Computed values

Within SevenNet-0 (machine-learned potential), Ba2CaS3 (P-3m1) is found to have a shear modulus (Hill average) of 22.63 GPa, a Young's modulus (Hill average) of 58.07 GPa, an elastic constant C11 of 76.18 GPa, an elastic constant C12 of 31.08 GPa, an elastic constant C13 of 33.53 GPa and an elastic constant C33 of 56.35 GPa. Within B1WC, Se2Br (C2/m) (in the Se2Cl lattice) is found to have a computed band gap of 1.1 eV. NiRu2Mo3 (P-6m2) was studied in PBEsol (remark: without LO-TO splitting), where its top optical phonon equals 253 cm-1. Within LAK, W5Ta4Hf (P4/mmm) (remark: doubtful: it includes the strain energy of another functional's geometry) is found to have an energy of formation of 0.0 eV/atom. AgLa2Si (Fm-3m) was studied in SG4, where its lowest optical phonon at the zone centre (negative if imaginary) equals 76.03 cm⁻¹. Sc3AsOS2 (C2/m) was studied in r2SCAN, where its energy of formation equals -2.3 eV/atom. Ni4Pt3Co (P4/mmm) was studied in PBEsol, where its net moment equals 0.7 μB/atom. Al5Zn2Ti (C2/m) (ε_biax = +1% in the (010) plane) was studied in r2SCAN, where its volume equals 16 Å³/atom. Ba2SnTe3 (P-3m1) was studied in mBEEF, where its energy of formation equals -1.4 eV/atom. MgNi3 (I4/mmm) was studied in LDA, where its computed band gap equals 0.0 eV. HgMg2S2Te (Cm) was studied in PBEsol, where its energy of formation equals -0.8 eV/atom. As measured, TlS (TlS II, α-NaFeO2 type, R-3m) has an optical gap of 1.0 eV (298 K, high-pressure phase retained at ambient pressure, uncertainty 0.1 eV, optical absorption). tetragonal TlS (I4/mcm) was studied in HSE06, where its computed smallest direct gap equals 1.603 eV. GeSc4Se7 (P-3m1) ([11-20] axis strained uniaxially by +1.5%) was studied in rev-vdW-DF2, where its computed smallest direct gap equals 1.303 eV. In3Fe (P4_2/mnm) was studied in SevenNet-0 (machine-learned potential) (remark: doubtful: it relaxed to a cell whose proportions differ from the given one's by over 8%), where its volume equals 21 Å³/atom. Al2Ga2Se3S (P3m1) (under 4 GPa) was studied in LDA, where its volume equals 21 Å³/atom. Rh8V (I4/mmm) (under 9 GPa) was studied in r²SCAN+SOC, where its volume equals 13 Å³/atom. BaAsTe2F (C2/m) was studied in LAK, where its computed smallest direct gap equals 0.287 eV. Experiment gives unstrained PbZrO3 (Pbam) a refractive index of 2.18 (at 589 nm, middle principal value). Within G0W0+BSE, PbZrO3 (Amm2) (+4.5% shear strain between [100] and [010]) is found to have a refractive index at 589 nm with excitons of 2.551. Within r2SCAN, Sc3NiZn2 (P-3m1) (at 3 GPa) is found to have a computed band gap of 0.0 eV. MgHgBeS3 (P3m1) was studied in r2SCAN, where its hole mass (harmonic mean over directions) equals 0.621 m_e. Within PET-MAD-S 1.6 (machine-learned potential), ScAgHfTe4 (Imma) (remark: without LO-TO splitting) is found to have a top optical phonon of 235 cm-1. Within MS-PBEl, InPdPtY (P6_3mc) is found to have a density of states within about 0.2 eV of the Fermi level of 0.565 states/eV per atom. FeLiI4 (P2/m) (ferromagnetically ordered) was studied in LAK, where its net moment equals 0.8 μB/atom. Experiment gives Zn2SiO4 (willemite, R-3) a band gap of 5.4 eV. Zn2SiO4-V (Imma) was studied in DD-r²SCANH, where its computed band gap equals 5.3 eV. Within PET-OMat-S (machine-learned potential), Ti2ZrHfN4 (R3m) is found to have a bulk modulus of 253 GPa. Al5CuIrMo (P3m1) was studied in MS2, where its density of states within about 0.2 eV of the Fermi level equals 0.561 states/eV per atom. In the lab, SnCo2V (Fm-3m) shows a saturation moment per atom of 0.302 μB (L2_1 Heusler). Within PBEsol+SOC, full-Heusler SnCo2V is found to have a net moment of 0.7 μB/atom. Within PBEsol, SnPt6Sr2 (C2/m) (in the Sr2Ni6Sn lattice) is found to have a density of states within about 0.2 eV of the Fermi level of 0.295 states/eV per atom. Bi2Tl2Ca (Cmcm) was studied in r2SCAN (remark: doubtful: it relaxed to a cell whose proportions differ from the given one's by over 8%), where its energy of formation equals -0.3 eV/atom. Within MACE-MPA-0 (machine-learned potential), NiAgBa2Sb2 (P-6m2) is found to have a volume of 30 Å³/atom. Within r2SCAN, Li2CsAsO4 (I-42m) is found to have a computed smallest direct gap of 4.179 eV. Co7LuCa2P3 (I-4m2) was studied in MACE-MPA-0 (machine-learned potential), where its energy of formation equals -0.5 eV/atom.